Calculated properties

Sn8GaN4 (space group I4/m) | r2SCAN meta-GGA | atomic volume 20 A^3/atom
Au2 Bi1 Cu2 Sn1 (space group Cmcm) | DFT (PBEsol) | density of states within about 0.4 eV of the Fermi energy 0.344 states/eV per atom
ZrSiO4 (space group I41/amd), +2% biaxial strain in the (110) plane, other dimensions held | SevenNet-0 (machine-learned potential) | energy difference ΔE with respect to the unstrained lattice 13.20 meV per atom | average in-plane stress (tensile positive) 8.991 GPa
Fe5Pt6Pd (space group Cmmm) | EAM (force field) | G_H 63.35 GPa | E_VRH 174.0 GPa | ν_VRH 0.374 | longitudinal wave speed c_L in a polycrystal 4.383 km/s | polycrystalline transverse sound velocity 1.968 km/s | Debye characteristic temperature from elastic data 279.9 K